r²SCAN gives an extra W atom in amorphous SiOₓ with x = 1.5 (charge +2, mean over cells' lowest sites) (remark: this method missed its lab check; the glass is a bond-switching model) a distance from W to its nearest atom of 2.20 Å.
r2SCAN+rVV10//rev-vdW-DF2 gives cyclo[CCCH2CH2CCHCH2CH2](ads) on Ir(100) (remark: the same calculation in rev-vdW-DF2 missed its lab check) a formation energy (against CH4(g) and H2(g)) of 6.34 eV.
r2SCAN with semicore states gives an O atom (bonded to 1 In and 3 Zn at 1.89 to 2.12 Å) in amorphous indium gallium zinc oxide with an atomic ratio of In:Ga:Zn = 5:1:6 (defect-free, quenched sample 7) (remark: such values missed their lab check; a learned potential made the glass) a quadrupole coupling C_Q of ¹⁷O of 3.16 MHz.
r2SCAN with HSE06 band edges gives carbon on the lanthanum site in bixbyite La2O3 (on the 24d site with 6 O neighbours at a mean 2.45 Å) (remark: r2SCAN misplaces the host's 4f levels; a lower state may be missing; the host's gap may be too narrow; this method missed its lab check) a transition level above valence band (+1/-1) of 3.37 eV and a transition level below conduction band (+1/-1) of 1.56 eV.
TASK gives In_Si close to the Si3N4–Si(001) interface (3.9 Å into the Si from interface 1) (remark: one site in one model; a metastable level in HSE06; the same calculation in HSE06 missed its lab check) a transition level above valence band of Si (0/-1) of 0.05 eV.
PBEsol + Landauer transport gives Zn on the Ni site at the Σ3 (111)[1-10] symmetric tilt grain boundary of CsCl-type NiAl (7.04 solute atoms per nm²) (remark: the same calculation in r2SCAN missed its lab check on pure metals' clean boundaries; may not be converged) a specific resistance added to the clean boundary's of 0.245 fΩ m², a specific resistance of 0.924 fΩ m², a mean electron reflection probability of 50.1 % and a Landauer conductance per area of 0.5418 ×10¹⁵ S/m².
HSE06//r2SCAN+rVV10 gives α-cristobalite SiO2(101) with 4.9 single silanols per nm², after replacing 1.2 OH per nm² by Cl (1.63 nm² cell) a shift of the vacuum level from the unmodified surface (against the potential deep in the slab) of 0.17 eV.
rev-vdW-DF2//r2SCAN+rVV10 gives the etch step (*Ge)GeF3 → *GeF + GeF2(g) (GeF2 leaving; once the site has reacted with 2 F2) on Si0.5Ge0.5(100)-(2×1), with one F on each dimer atom (1.22 nm² cell) (remark: r2SCAN+rVV10 missed its lab check on desorption; one random arrangement of the alloy; other bonds change too) a reaction energy (to the separated products) of 0.99 eV and a desorption energy of the gaseous product of 0.58 eV.
r2SCAN molecular dynamics predicts that one impact of a neutral 25 eV N atom on reconstructed, unterminated β-Si3N4(0001) slab (incident along the normal, on a line that passes 1.78 Å from N 0.8 Å below the top and 0.46 Å from Si 1.9 Å below the top, slab at 0 K, depths below the host's highest atom, negative above it) (remark: one trajectory, not a mean) has a distance from the projectile to its nearest atom (at 22.6 fs) of 1.66 Å, a distance from the projectile to its nearest atom (at 29 fs) of 1.71 Å, a distance from the projectile to its nearest atom (at 42.4 fs) of 1.31 Å, a distance from the projectile to its nearest atom (at 93.9 fs) of 1.54 Å, a distance from the projectile to its nearest atom (at 162.5 fs) of 1.30 Å and a distance from the projectile to its nearest atom (at 219.4 fs) of 1.17 Å.
PBE0-D3(BJ)//ωB97X-D3(BJ) gives the protonolysis reaction ScBr3 + CH3C(O)OH → Sc(CH3C(O)O)Br2 + HBr in the gas phase (remark: the same calculation in ωB97M-V missed its lab check on transition metals' reaction enthalpies) a reaction enthalpy at 298 K of -63.7 kJ/mol.
CCSD(T)//ωB97X-D3(BJ) gives the vapor-phase conversion of RuCl2(CO)2 into RuH(OH)Cl2(CO)2 via H2O oxidative addition (remark: the same calculation in ωB97M-V missed its lab check on activation energies; its basis overbinds saddles with such heavy atoms, so the barrier is probably too low) an activation enthalpy at 298 K (from separated reactants, singlet path) of 112.5 kJ/mol.
r2SCAN on r2SCAN+rVV10 geometries predicts that a surface In atom (bonded to 3 P, and to N of the adsorbate; 0.4 Å below the adsorbate-free surface's top heavy atom) beside the adsorbed product of the step Ti(NMe2)4 → Ti(NMe2)3* + NMe2* on bare InP (110) substrate (coverage 0.68 per nm²) (remark: the product may have lower forms) has a Bader charge of In (ground state) of 0.98 e and a Bader charge of In (with the core hole, counting its charge) of 1.13 e.